Computed values

Crystal & Space group & Functional & Result \\
\hline
CeZnSn & P6$_3$/mmc, #194 & DFT (r2SCAN) & E$_{form}$ -0.69 eV/atom \\
Ra3MnTa2O9 & P-3m1 & hybrid DFT (HSE06) & calculated bandgap 3.96 eV \\
RaSrO$_2$ & R-3m, #166 & DFT (r2SCAN) & conduction-band effective mass 0.52 m₀ \\
C$_9$H$_9$BrCuN$_5$ & P-1, #2 & r²SCAN+rVV10 & ⟨q$_{Bader}$⟩(Cu) 0.70 e; ⟨q$_{Bader}$⟩(C) 0.24 e; ⟨q$_{Bader}$⟩(N) -0.61 e; ⟨q$_{Bader}$⟩(H) 0.09 e; ⟨q$_{Bader}$⟩(Br) -0.64 e \\
C$_{10}$H$_{10}$Cl$_4$MnN$_2$ & C2/c, #15 & r²SCAN+rVV10 & ⟨q$_{Bader}$⟩(N) -1.36 e; ⟨q$_{Bader}$⟩(H) 0.23 e; ⟨q$_{Bader}$⟩(Mn) 1.44 e; ⟨q$_{Bader}$⟩(C) 0.20 e; ⟨q$_{Bader}$⟩(Cl) -0.76 e \\
Li3Mg2PaSe6 & C2/m & hybrid DFT (HSE06) & calculated direct band gap 2.81 eV; calculated band-gap energy (incl. SOC) 2.61 eV; calculated minimum vertical band gap in the presence of SOC 2.64 eV \\
MgV$_4$Rh$_5$ & P4/mmm, #123 & DFT (r2SCAN) & reflectivity (450 nm) 63 %; reflectivity (550 nm) 63 %; reflectivity (633 nm) 64 %; reflectivity (650 nm) 64 % \\
SrAg$_4$As$_2$ & P4$_2$/mnm, #136 & DFT (r2SCAN) & Re ε$_r$ at 633 nm wavelength 14; imaginary part of the relative permittivity at 633 nm 17 \\
Y$_3$Mg$_3$AgZn$_2$ & P-62m, #189 & DFT (r2SCAN) & luminous transmittance T$_{lum}$ for a 10 nm thin film 32 %; bandwidth of hyperbolic dispersion 0.00 eV; average interband contribution to Im(ε) in the 800–2500 nm range 32 \\
Mn(NH$_3$)$_2$Cl$_2$ & C2/m, #12 & r²SCAN+U+rVV10 shifted to the HSE06 gap & optical absorption edge at 1 μm⁻¹ (direct transitions only) 5.29 eV; calculated E$_{onset}$ − E$_g$ 0.53 eV; optical absorption edge at 10 μm⁻¹ (direct transitions only) 6.32 eV; direct absorption coefficient at 589 nm 0.00 per μm; ideal solar cell efficiency for a 0.5 μm thick absorber with direct absorption only 0.0 % \\
Y6PdSe2S3 & C2/m & DFT (r2SCAN) & ε$_2$^inter(3 eV) 3.7; ε$_2$^inter(5 eV) 5.5 \\
La$_4$Mg$_3$Co$_2$ & P2/m, #10 & DFT (r2SCAN) & C46 -4.6 GPa \\
LaRhPdSn & P-6m2 & DFT (r2SCAN) & Re ε$_r$ at 633 nm wavelength -1.8; imaginary part of the relative permittivity at 633 nm 15 \\
C$_6$H$_8$Cl$_3$NO & P2$_1$/c, #14 & r²SCAN+rVV10 & N NQCC (absolute value) 1.65 MHz; highest pure quadrupole resonance frequency of nitrogen 1.46 MHz \\
Ag$_3$(AsF$_6$)Cl$_2$ & C2/m, #12 & DFT (r2SCAN) & Cl 3p electron count per atom (filled states) 5.5; centre of gravity of the occupied Cl 3p states with respect to the top of the valence band -2.97 eV; F 2p electron count per atom (filled states) 5.6; centre of gravity of the occupied F 2p states with respect to the top of the valence band -5.16 eV \\
Sb$_5$(PO$_4$)$_6$ & P1, #1 & hybrid DFT (HSE06) & highest Sb on-site moment magnitude within atom-centered spheres 0.17 μ_B; highest O on-site moment magnitude within atom-centered spheres 0.10 μ_B \\
CaNTe & P2$_1$/c, #14 & r²SCAN+rVV10 & average atomic basin volume of calcium from Bader analysis 14.8 Å^3; average atomic basin volume of nitrogen from Bader analysis 17.5 Å^3; average atomic basin volume of tellurium from Bader analysis 52.9 Å^3 \\
MgP4O6Cl10 & P-1 & r²SCAN+rVV10 & P–O nearest-neighbor distance 1.46 Å; P–Cl nearest-neighbor distance 1.98 Å; Mg–O nearest-neighbor distance 2.00 Å \\
NbNi$_{15}$Sn$_4$ & P4/mmm, #123 & DFT (r2SCAN) & cell volume per atom 12.4 Å³ per atom \\
Y$_2$MgCu$_4$Ga$_3$ & P-4m2, #115 & DFT (r2SCAN) & E$_{form}$ -0.41 eV/atom \\
ordered BeGe$_{0.5}$Si$_{0.5}$As$_2$ & I-4, #82 & DFT (r2SCAN) & C16 0.3 GPa \\
Ta$_3$Mo$_2$Ir & Cmmm, #65 & DFT (r2SCAN) & density of states at the Fermi level 0.36 per eV per atom \\
MnCo$_2$Zn & P4/mmm, #123 & DFT (r2SCAN) & shear modulus of elasticity 93.0 GPa; Young's modulus E 230 GPa; ν 0.24; crystal density 8.54 g/cm³; bulk modulus of elasticity 145 GPa; universal anisotropy index A^U 1.1 \\
K$_2$IrAgH$_6$ & P-3m1, #164 & DFT (r2SCAN) & average atomic basin volume of potassium from Bader analysis 22.6 Å^3; average atomic basin volume of iridium from Bader analysis 18.7 Å^3; average atomic basin volume of silver from Bader analysis 26.9 Å^3; average atomic basin volume of hydrogen from Bader analysis 9.9 Å^3 \\